{"formula": "SrGdCuTeS2", "sg": "#63", "xc": "r²SCAN+rVV10", "magnetic moment [μB/atom]": 0.0}
{"formula": "BaCaPd2", "sg": "#38", "xc": "r2SCAN", "resistivity times mean free path along worst axis [×10⁻¹⁶ Ω m²]": 135}
{"formula": "SrPu4O12", "sg": "C2/m", "xc": "HSE06", "theoretical least direct gap [eV]": 2.01}
{"formula": "Ca3MnAl3Si2", "sg": "#189", "xc": "r2SCAN", "states at the Fermi level [per eV per atom]": 0.28}
{"formula": "Ba2NdBiO6", "sg": "#12", "xc": "r2SCAN", "mean Bader basin volume (Ba) [Å³]": 24.1, "mean Bader basin volume (Nd) [Å³]": 16.0, "mean Bader basin volume (Bi) [Å³]": 12.3, "mean Bader basin volume (O) [Å³]": 15.1}
{"formula": "C7H5FN3S4", "sg": "P-421m", "xc": "r²SCAN+rVV10", "mean Bader basin volume (C) [Å³]": 8.2, "mean Bader basin volume (H) [Å³]": 6.3, "mean Bader basin volume (N) [Å³]": 13.0, "mean Bader basin volume (S) [Å³]": 21.8, "mean Bader basin volume (F) [Å³]": 16.6}
{"formula": "La2MgSb2", "sg": "#127", "xc": "r²SCAN+rVV10", "field gradient Vzz (La) [×10²¹ V/m²]": -8.47, "field gradient's asymmetry (La)": 0.17, "quadrupole coupling size (La) [MHz]": 42.2, "highest NQR line (La) [MHz]": 9.02, "field gradient Vzz (Mg) [×10²¹ V/m²]": -0.53, "field gradient's asymmetry (Mg)": 0.00}
{"formula": "LaPt3Si2", "sg": "#12", "xc": "r2SCAN", "absorption of a small sphere in water (400 to 700 nm) [μm²/μm³]": 20, "absorption of a small sphere in water (700 to 1350 nm) [μm²/μm³]": 4.9}
{"formula": "Tl3RuBr7", "sg": "#1", "xc": "r²SCAN+rVV10", "sizes of spin moments (with spin-orbit coupling, Ru) [μB]": 1.26}
{"formula": "La4CuAu3", "sg": "#25", "xc": "r2SCAN", "states at Fermi level with spin-orbit coupling [per eV per atom]": 0.65}
{"formula": "FeTi3S6", "sg": "#148", "xc": "r2SCAN", "volume [Å³/atom]": 18}
{"formula": "Sr2Rh4PdSb3", "sg": "P-4m2", "xc": "r2SCAN", "width of hyperbolic range [eV]": 0.00, "mean interband ε2 from 800 to 2500 nm": 30}
{"formula": "Mg5MnPt6", "sg": "Immm", "xc": "r2SCAN", "volume [Å³/atom]": 15}
{"formula": "MgV2Rh3Sb3", "sg": "#9", "xc": "r2SCAN", "energy above hull [meV/atom]": 0.0, "cohesive energy [eV/atom]": 4.45, "density [g/cm³]": 7.93, "formation energy with spin-orbit coupling [eV/atom]": -0.556}
{"formula": "RbK2TiBr6", "sg": "P1", "xc": "r²SCAN+U+rVV10", "electron effective mass [m_e]": 22.00}
{"formula": "Li2BaZrF8", "sg": "#82", "xc": "r²SCAN + SOC", "valence spin splitting [meV]": 0.00, "conduction spin splitting [meV]": 3}
{"formula": "Cs2KRuCl6", "sg": "#225", "xc": "r²SCAN+rVV10", "electron effective mass [m_e]": 7.30}
{"formula": "VMn2Ru3", "sg": "#123", "xc": "r2SCAN", "wavelength (dip in reflectance) [nm]": 740, "reflectance (dip in reflectance) [%]": 61}
{"formula": "Y4InGa12", "sg": "#229", "xc": "r2SCAN", "wavelength (dip in reflectance) [nm]": 720, "reflectance (dip in reflectance) [%]": 68}
{"formula": "MnCo2", "sg": "#139", "xc": "r2SCAN", "interband ε2 (0.5 eV)": 49, "interband ε2 (0.75 eV)": 37, "interband ε2 (1 eV)": 27, "interband ε2 (1.25 eV)": 23, "interband ε2 (1.5 eV)": 21, "interband ε2 (2 eV)": 20}
{"formula": "Cu3GeO4", "sg": "Cm", "xc": "r2SCAN", "magnetic moment [μB/atom]": 0.1}
{"formula": "LaNiIr2", "sg": "#166", "xc": "r2SCAN", "nearest neighbours (Ni–Ir) [Å]": 2.51, "nearest neighbours (La–Ir) [Å]": 3.08, "nearest neighbours (La–Ni) [Å]": 3.09}
{"formula": "NiCoO3", "sg": "P-1", "xc": "r²SCAN+U", "formation energy [eV/atom]": -1.0}
{"formula": "Ra3VO5", "sg": "#140", "xc": "r²SCAN+U", "largest spin moment within a sphere [μB]": 0.72}